Crystal; Case; Method; Remark; Mean H–Cd distance over 2 neighbors of the defect H atom in a 64-site cell with one k-point [angstrom]
cubic CdTe; vacancy–hydrogen complex (V_Te–H_i), q = -1, C2v; PBEsol at r2SCAN's lattice; the cell may be too small; 1.929